DFT results

* ScFe2 [Fd-3m, no. 227]: DFT-r2SCAN modulus of rigidity (G) 65 GPa, elastic modulus 165 GPa